Calculated properties

With r2SCAN+SOC, we obtain for a (1 0 0)-oriented Ga2ZnPt2 surface in P4/mbm, tetragonal (film thickness 13.9 Å) a density of states within about 0.2 eV of the Fermi level of 0.363 states/eV per atom.